Q: What does PET-OMAD-S (machine-learned potential) give for Mg₂Cd₄Se₃STe₂ (space group P1, #1)?
A: The mean atomic volume is 28.9 Å3/atom.

Task: estimate the DFT (PBEsol) result for AlB₂PAs₂ (space group Imm2, #44) (pressure: 5 GPa).
Answer: computed smallest valence-to-conduction band gap at the same k-point 1.019 eV